Computed values

formula  symmetry  system  functional  cell volume per atom [Å3/atom]
barium metatantalate  Pbam  -  SOGGA  13.6
hafnium trisulphide  P21/m  -4.5% uniaxial strain along [010]  rev-vdW-DF2  19.9
MoPtW2  P4/mmm  -  PBEsol  15.3
ordered NiSe0.25Te0.75  R3m  -  HSE06  21.0